Computed values

Ti3P2Se3 in No. 189 by PET-OMAD-S (machine-learned potential) => lowest optical phonon at the zone centre (negative if imaginary) -51.22 cm⁻¹